| formula | space group | system | functional | remark | result |
|---|---|---|---|---|---|
| bare Mo(110) | - | band of the scissor of CH2 bonded to two Mo and O (one mode per cell) at the reacting site after the step OMe* → H2C=O* + H* (earlier: OMe is adsorbed alone), 1.1 nm² cell | r2SCAN+rVV10 | such values missed their lab check in r2SCAN+rVV10; the product may have lower forms | harmonic frequency 1409 cm⁻¹; ν̃_harm with H replaced by ²H 1039 cm⁻¹ |
| α-cristobalite SiO2(101) surface with 4.9 single silanol groups per nm² | - | band of the bend of OH bonded to Si and Zr (one mode per cell) at the reacting site after the step Zr-O-H* + HfCl4 → Zr-O-HfCl3* + HCl (earlier: ZrCl4 binds at O-H and loses Cl as HCl, then H2O replaces the grafted group's Cl with OH, releasing HCl (three times)), supercell cross-section 1.6 nm² | DFT (PBEsol) | such values missed their lab check in r2SCAN+rVV10; the product may have lower forms | harmonic frequency 1048 cm⁻¹ |
| hexagonal gallium mononitride | - | Mn on the Ga site complexed with Si on the Ga site (Mn_Ga–Si_Ga), charge 0, Cs symmetry, local vibrational mode: the 3rd highest of 8, mainly a stretch of N-Si | RPBE at r2SCAN's lattice | may lie within the host's longitudinal optical band | harmonic vibrational frequency 762 cm⁻¹ |
| a-InGaZnO4 surface at a coverage of 6.9 OH/nm² | - | band of the rock of CH3 bonded to C (mixed with the C-C stretch of CH3 bonded to C; the 3rd highest in wavenumber of 3 such; 2 modes per cell) at the reacting site before the step O-H* + O-SiH2(NHtBu)* → (O)2SiH2* + tBuNH2 (earlier: SiH2(NHtBu)2 binds at O-H and loses NHtBu as tBuNH2), supercell cross-section 1.2 nm² | r2SCAN+rVV10 | such values missed their lab check in r2SCAN+rVV10; one small patch, and a learned potential made the glass | ω_harm (intensity-weighted mean) 940 cm⁻¹; ν̃_harm with H replaced by ²H 753 cm⁻¹ |
| β-Si3N4(0001) with 6.0 NH2 and 6.0 NH per nm² | - | band of the antisymmetric N-H stretch of NH2 bonded to Si (one mode per cell) at the reacting site after the step N-H* + HfCl4 → N-HfCl3* + HCl, 1.5 nm² cell | r2SCAN+rVV10 | such values missed their lab check in r2SCAN+rVV10; the product may have lower forms | harmonic frequency 3641 cm⁻¹; fundamental frequency in the Morse oscillator model 3484 cm⁻¹; ν̃_harm with H replaced by ²H 2685 cm⁻¹ |
| zinc blende gallium monophosphide | F-43m, cubic | N on the P site complexed with O on the P site (N_P–O_P), charge 0, Cs symmetry, local vibrational mode: the 5th highest of 5 | r2SCAN meta-GGA | - | harmonic vibrational frequency 423 cm⁻¹; harmonic vibrational frequency with ¹⁸O substituted for ¹⁶O at the defect O atom 404 cm⁻¹ |
| bare Ir(111) | - | band of the antisymmetric C-H stretch of CH3 bonded to N (the highest in wavenumber of 3 such; 2 modes per cell) at the reacting site after the step Ti(NMe2)4 → Ti(NMe2)3* + NMe2*, 1.0 nm² cell | rev-vdW-DF2 | such values missed their lab check in r2SCAN+rVV10; the product may have lower forms | ω_harm (intensity-weighted mean) 3048 cm⁻¹ |
| otherwise H-saturated Si(110) surface | - | band of the Si-H stretch of SiH3 bonded to Si (one mode per cell) at the reacting site after the step Si2H6(g) → SiH3* + SiH3* (at two bonded surface atoms (bare Si and bare Ge)), supercell cross-section 1.3 nm² | r2SCAN+rVV10 | the product may have lower forms | harmonic frequency 2243 cm⁻¹; fundamental frequency in the Morse oscillator model 2167 cm⁻¹; ν̃_harm with H replaced by ²H 1616 cm⁻¹ |
| 4H-carborundum | - | Sc on the Si site complexed with a F interstitial defect (Sc_Si–F_i), 4H polytype, charge -2, Cs symmetry, local vibrational mode: the 3rd highest of 4, mostly of atoms other than the defect's F, in a phonon gap | RPBE at r2SCAN's lattice | its lab check passed, but had no case like this | harmonic vibrational frequency 655 cm⁻¹ |
| hydroxylated α-Al2O3(0001) surface with 15.3 bridging OH groups per nm² | - | band of the O-H stretch of OH bonded to two Al (3 modes per cell) at the reacting site after the step O-H* + HfI4 → O-HfI3* + HI, supercell cross-section 1.4 nm² | DFT (PBEsol) | such values missed their lab check in r2SCAN+rVV10; the product may have lower forms | ω_harm (intensity-weighted mean) 3654 cm⁻¹ |
| bare Al(111) | - | band of the antisymmetric Al-N stretch of N bonded to two Al and two C (mixed with the skeletal bend at N bonded to two Al and two C; one mode per cell) at the reacting site after the step SiMe3* → SiMe2* + Me* (earlier: SiMe3(NMe2) dissociates at its bond to NMe2), 1.1 nm² cell | rev-vdW-DF2 | such values missed their lab check in r2SCAN+rVV10; the product may have lower forms | harmonic frequency 459 cm⁻¹ |
| orthorhombic hafnium(IV) oxide (HfO2) | Pca21, orthorhombic | Zr on the Hf site complexed with a H interstitial defect (Zr_Hf–H_i), charge +1, C1 symmetry, local vibrational mode: the 3rd highest of 3, a bend or wag of H across its bond to O | RPBE at r2SCAN's lattice | may lie within the host's longitudinal optical band | harmonic vibrational frequency 796 cm⁻¹ |
| bare β-Ga2O3(010) | - | band of the antisymmetric deformation of CH3 bonded to Si (mixed with the umbrella of CH3 bonded to N; 6 modes per cell) at the reacting site after the step SiMe3(NMe2) → SiMe3* + NMe2*, 1.4 nm² cell | rev-vdW-DF2 | such values missed their lab check in r2SCAN+rVV10; the product may have lower forms | ω_harm (intensity-weighted mean) 1414 cm⁻¹ |
| zinc blende boron monoarsenide | - | Si on the As site complexed with a H interstitial defect (Si_As–H_i), charge 0, Cs symmetry, local vibrational mode: the highest of 9, mainly a stretch of B-H | HSE06 at r2SCAN's lattice | rough, as the stretch pulls hard on its neighbours | ω_harm (64-site cell, 1 k-point) 2634 cm⁻¹ |
| AlN(10-10) with OH and H coadsorbed one per site on all first-layer Al and N atoms respectively | - | band of the umbrella of CH3 bonded to Si (3 modes per cell) at the reacting site after the step O-H* + SiMe3(NMe2) → O-SiMe3* + HNMe2, supercell cross-section 0.9 nm² | r2SCAN+rVV10 | the product may have lower forms | ω_harm (intensity-weighted mean) 1255 cm⁻¹; ν̃_harm with H replaced by ²H 1000 cm⁻¹ |
| clean W(110) surface | - | band of the C-O stretch of CO bonded to Mo (the 2nd highest in wavenumber of 3 such; one mode per cell) at the reacting site after the step Mo(CO)6 → Mo(CO)5* + CO*, supercell cross-section 1.1 nm² | DFT (PBEsol) | such values missed their lab check in r2SCAN+rVV10; the product may have lower forms | harmonic frequency 2024 cm⁻¹ |